Formula, Space group, System, Theory, Remark, Result
ZrNbPt₁₂Sb₂, #139, -, MS-PBEl, -, "near-Fermi-level density of states (DOS, window half-width ≈ 0.4 eV) 0.626 states/eV per atom"
Ru₁₀CuPd, #187, -, GGA-PBEsol, doubtful, "near-Fermi-level density of states (DOS, window half-width ≈ 0.4 eV) 0.875 states/eV per atom"
ZrMnPt2, I-4m2, spins parallel, LDA, -, "near-Fermi-level density of states (DOS, window half-width ≈ 0.4 eV) 0.553 states/eV per atom; spin polarization near the Fermi level -40.87 %; largest atomic spin magnetic moment 3.193 μB"
CaRhAs, P213, at 2 GPa, vdW-DF-cx, -, "near-Fermi-level density of states (DOS, window half-width ≈ 0.4 eV) 0.342 states/eV per atom"
ZrB12, Fm-3m, +2.4% biaxial strain in the (111) plane, HSE06, -, "near-Fermi-level density of states (DOS, window half-width ≈ 0.4 eV) 0.089 states/eV per atom; strain energy 17.44 meV atom⁻¹; average of the two in-plane principal stresses (tension taken as positive) 14.48 GPa"
LuY₅Bi₆, #12, -, GGA-PBEsol, -, "near-Fermi-level density of states (DOS, window half-width ≈ 0.4 eV) 0.173 states/eV per atom"
Ag₂SiTe₃, #8, -, MVS, -, "near-Fermi-level density of states (DOS, window half-width ≈ 0.4 eV) 0.304 states/eV per atom"
Ba₆Mo₃O₁₄, #143, -, GGA-PBEsol, -, "near-Fermi-level density of states (DOS, window half-width ≈ 0.4 eV) 0.521 states/eV per atom; spin polarization near the Fermi level 42.38 %; largest atomic spin magnetic moment 0.583 μB"